Simulation summary

RPBE + harmonic transition-state theory on rescaled r2SCAN geometries and vibrations predicts that interstitial S (S_i) diffusion in dititanium nitride (Ti2N) (P42/mnm) (parallel to [001], the direction of highest diffusivity, at equilibrium S replaces one N and pushes it off its site) (remark: not checked against measurements; the lowest interstitial has a host atom off its site, which may take a high barrier to reach; in the undisturbed crystal it would dissolve less, bind to vacancies more strongly and perhaps move faster; one saddle of the network is mostly a move of host atoms, with an assumed prefactor; reaching this path from the most stable site may cost more) has a log10 of the diffusivity in m²/s (100 °C) of -15.9, a log10 of the diffusivity in m²/s (400 °C) of -12.0, a log10 of the diffusivity in m²/s (800 °C) of -10.2, an activation energy of diffusion (Arrhenius slope at 400 °C) of 0.65 eV and a log10 of the diffusion prefactor D0 in m²/s (400 °C) of -7.2.
LDA on r2SCAN+rVV10 geometries gives a shorted Hf0.5Zr0.5O2-based FeCAP (Pca21 phase, (001) orientation) with CoSi2(001) electrodes terminated by silicon (8 cation planes thick, ordered alloy, fluorite-type CoSi2 strained to fit the film, abrupt single-domain model, polarization counted from cubic fluorite, with 1 O added for each outermost cation at its top interface, polarized toward the top interface) (remark: not checked against measurements; the electrode is strained by up to 5.1%; an electrode reconstructed) an out-of-plane electric field in the film (negative if it opposes the polarization) of -1.5 MV/cm.